Computed values

The (111) facet of YSbSe (space group P4/nmm) was studied in r²SCAN+D4, where its surface energy γ equals 0.64 J m⁻².
Within r²SCAN+U, the (0001) surface of FeAlRh2O6 (space group R3) is found to have a surface energy γ of 1.32 J m⁻².
Within r²SCAN+rVV10, the (021) facet of Ti9K8Te18 (space group Cm) is found to have a surface energy γ of 0.40 J m⁻².
Within DFT-r2SCAN, the (331) facet of IrScTe (space group F-43m) is found to have a surface energy γ of 1.24 J m⁻².
The (301) facet of Fe2GeO5 (space group Ima2) was studied in DFT-r2SCAN (remark: may be polar), where its surface energy γ equals 0.92 J m⁻².
Within DFT-r2SCAN, the (210) facet of L21 GaTiFe2 (remark: perhaps lowered by a distortion) is found to have a surface energy γ of 1.87 J m⁻².
Within DFT-r2SCAN, the (100) surface of TaNi9Ga2 (space group P4/mmm) is found to have a surface energy γ of 2.55 J m⁻².
The (101) facet of Mn6Ba2Li2P4OSe2 (space group I4/mmm) was studied in DFT-r2SCAN (remark: may be polar), where its surface energy γ equals 0.95 J m⁻².
Within r²SCAN+D4, the (10-17) facet of As2PoTe2 (space group R-3m) is found to have a surface energy γ of 0.25 J m⁻².
The (10-10) surface of NaRaP (space group P-62m) was studied in DFT-r2SCAN, where its surface energy γ equals 0.58 J m⁻².
The (0001) facet of Sc5LiP4S2 (space group R-3m) was studied in DFT-r2SCAN, where its surface energy γ equals 0.54 J m⁻².
The (110) facet of VCr2Mn2CuS8 (space group Imm2) was studied in DFT-r2SCAN, where its surface energy γ equals 0.50 J m⁻².
Within DFT-r2SCAN, the (111) facet of Ga7ZnAu4 (space group P-43m) is found to have a surface energy γ of 0.77 J m⁻².
The (1-12) surface of LiLa4MoRe2O12 (space group P-1) was studied in DFT-r2SCAN, where its surface energy γ equals 1.29 J m⁻².
The (101) facet of SnZnSb2 (space group I-42d) was studied in r²SCAN+rVV10, where its surface energy γ equals 0.71 J m⁻².
The (10-11) surface of PaOs3B (space group P-6m2) was studied in DFT-r2SCAN, where its surface energy γ equals 1.88 J m⁻².
Within r²SCAN+rVV10, the (011) surface of FrNdCdPo3 (space group Cmcm) is found to have a surface energy γ of 0.38 J m⁻².
Within DFT-r2SCAN, the (100) facet of SnCu4Mn (space group F-43m) is found to have a surface energy γ of 1.39 J m⁻².
The (31-1) facet of FeSi (space group C2/m) was studied in DFT-r2SCAN, where its surface energy γ equals 1.94 J m⁻².
Within r²SCAN+rVV10, the (0001) facet of AgAc2CaAs3 (space group R3m) (remark: may be polar) is found to have a surface energy γ of 0.88 J m⁻².
The (01-15) surface of Ba3V2O8 (space group R-3m) was studied in DFT-r2SCAN, where its surface energy γ equals 0.64 J m⁻².
The (010) facet of Mg2SrSe4 (space group Immm) was studied in r²SCAN+rVV10, where its surface energy γ equals 0.41 J m⁻².
Within r²SCAN+rVV10, the (101) facet of BiCs (space group P212121) is found to have a surface energy γ of 0.20 J m⁻².
Within DFT-r2SCAN, the (011) facet of Sn8Mn16Nb7Ta (space group Pmm2) is found to have a surface energy γ of 1.08 J m⁻².
The (011) facet of SnInV6 (space group Pmma) was studied in DFT-r2SCAN, where its surface energy γ equals 1.61 J m⁻².
The (110) facet of MnV (space group Pm-3m) was studied in DFT-r2SCAN, where its surface energy γ equals 2.24 J m⁻².
The (11-20) surface of Mn2Co4Si (space group R-3m) was studied in DFT-r2SCAN, where its surface energy γ equals 1.90 J m⁻².
Within DFT-r2SCAN, the (111) facet of double perovskite CuBiCs2Cl6 (remark: perhaps lowered by a distortion) is found to have a surface energy γ of 0.24 J m⁻².
The (112) surface of Sc3PtC4 (space group Immm) was studied in DFT-r2SCAN, where its surface energy γ equals 1.32 J m⁻².
The (211) surface of Cd2Ta2O7 (space group Fd-3m) was studied in DFT-r2SCAN, where its surface energy γ equals 1.80 J m⁻².
The (103) facet of Rh5Co2Fe13 (space group I4/mmm) was studied in DFT-r2SCAN, where its surface energy γ equals 2.63 J m⁻².
The (11-20) facet of TcMnO3 (space group R3c) was studied in r²SCAN+U, where its surface energy γ equals 1.56 J m⁻².